Compound  System  Theory  Remark  Result
F in place of one Co atom in the top plane of the ferromagnetic Co(0001) surface  F shifts off the site during geometry optimization  rev-vdW-DF2  this method missed its lab check on pure metals  substitution energy with F referenced to HF(g) − ½ H2(g) and Co to ferromagnetic bulk Co 0.44 eV; segregation energy ΔE_seg referenced to a like site 4.0 Å beneath the surface (negative values favour this site) -2.81 eV
one Zn atom filling a monovacancy 3.8 Å beneath the Ir(100) surface  -  RPBE on rescaled rev-vdW-DF2 geometries  the same calculation in rev-vdW-DF2 missed its lab check on pure metals; the real surface reconstructs, unlike this one  formation energy of substitutional Zn on the Ir site (referenced to the elemental solids) 0.02 eV
Zn substituting for one Si atom at a depth of 0.6 Å in Co/Si-terminated CoSi(100)  -  rev-vdW-DF2  this method missed its lab check on pure metals; the clean slab may be magnetic  formation energy of substitutional Zn on the Si site (referenced to the elemental solids) 1.02 eV
Mg substituting for one Ir atom at a depth of 3.5 Å in Si-terminated IrSi(011)  axis convention b < a < c  r²SCAN+rVV10 on rescaled rev-vdW-DF2 geometries  the same calculation in rev-vdW-DF2 missed its lab check on pure metals  formation energy of substitutional Mg on the Ir site (referenced to the elemental solids) 0.62 eV